DFT results

Task: estimate the r²SCAN result for monoclinic SnAg₂Au₂ in C2/c.
Answer: formation energy from the elements -0.05 eV/atom

Task: estimate the PBEsol result for tetragonal CoVGe in I4mm.
Answer: formation energy from the elements -0.21 eV/atom

Task: estimate the PBEsol result for CaIr2In7 in I4/mmm.
Answer: formation energy from the elements -0.25 eV/atom

Task: estimate the r²SCAN result for hexagonal NbFeSb (niobium iron antimonide) in P6₃mc (remark: doubtful: it includes the strain energy of another functional's geometry).
Answer: formation energy from the elements -0.02 eV/atom

Task: estimate the SevenNet-0 (machine-learned potential) result for TiS in P63/mmc.
Answer: formation energy from the elements -1.44 eV/atom
Experiment gives it a formation enthalpy of -65 kcal/mol, or -1.41 eV/atom (298 K).

Task: estimate the LAK result for PtPdSi in F-43m (remark: doubtful: it includes the strain energy of another functional's geometry).
Answer: formation energy from the elements -0.65 eV/atom

Q: What does PET-OMAD-S (machine-learned potential) give for tetragonal IrTi₂ in I4/mcm?
A: The formation energy from the elements is -0.56 eV/atom.

Task: estimate the LDA result for monoclinic SnCl₃F₃Si in C2/m (remark: doubtful: it includes the strain energy of another functional's geometry).
Answer: formation energy from the elements -1.76 eV/atom

Q: What does optB88-vdW give for CoTi2S4 in C2/m (remark: doubtful: it includes the strain energy of another functional's geometry)?
A: The formation energy from the elements is -1.33 eV/atom.

Q: What does HSE06 give for hexagonal TaHf₅ in P-62m (remark: doubtful: it includes the strain energy of another functional's geometry)?
A: The formation energy from the elements is 0.10 eV/atom.

Q: What does MACE-MPA-0 (machine-learned potential) give for tetragonal Ni₈W in I4/mmm?
A: The formation energy from the elements is -0.06 eV/atom.

Q: What does r²SCAN+D3(BJ)-ATM give for tetragonal CuSrAsF in P4/nmm?
A: The formation energy from the elements is -1.97 eV/atom.

Q: What does LDA give for orthorhombic SnCuNi₂ in Pmmn?
A: The formation energy from the elements is -0.20 eV/atom.

Q: What does SOGGA give for ScTiAg4 in P4/mmm?
A: The formation energy from the elements is -0.15 eV/atom.

Q: What does PBEsol give for Pt2Ag in Cmmm (remark: doubtful: it relaxed to a cell whose proportions differ from the given one's by over 8%)?
A: The formation energy from the elements is 0.05 eV/atom.

Task: estimate the LDA result for Ta2NbWSe8 in Pmm2 (remark: doubtful: it includes the strain energy of another functional's geometry).
Answer: formation energy from the elements -0.76 eV/atom

Task: estimate the PET-OMat-S (machine-learned potential) result for monoclinic In₆AgCuNi₄ in P2/m.
Answer: formation energy from the elements -0.10 eV/atom

Task: estimate the WC result for MnCoNi2B4 in Pm (remark: doubtful: it includes the strain energy of another functional's geometry).
Answer: formation energy from the elements -0.38 eV/atom

Task: estimate the optPBE-vdW result for tetragonal YSr₂O₃F in P4/nmm (remark: doubtful: it includes the strain energy of another functional's geometry).
Answer: formation energy from the elements -3.43 eV/atom

Task: estimate the HSE06 result for tetragonal IrSc₂Mg in P4/mmm.
Answer: formation energy from the elements -0.69 eV/atom

Task: estimate the PBEsol+D3 result for tetragonal AuCa₄O₅ in I4/m (remark: doubtful: it includes the strain energy of another functional's geometry).
Answer: formation energy from the elements -2.43 eV/atom

Q: What does HSE06 give for orthorhombic Au₃SrBaGe₄As in Pmm2?
A: The formation energy from the elements is -0.44 eV/atom.

Q: What does PBEsol give for monoclinic Bi₂CuS₃F in P2₁/m?
A: The formation energy from the elements is -0.67 eV/atom.

Q: What does PBEsol give for rhombohedral Cu₄Pt₂Ni in R3m?
A: The formation energy from the elements is 0.01 eV/atom.